DFT results

Compound	Case	Functional	Fixed lattice constant (a = a_monolayer) [Å]	Dipole potential step (upper vacuum relative to lower vacuum) [mV]	OOP 2D polarization (positive when pointing up) [pC/m]
a 4-layer stack of WSe2 in AbA BcB CaC BcB stacking	sites lettered from the bottom, anions in capitals	r2SCAN+rVV10	3.303	-48.3	-0.428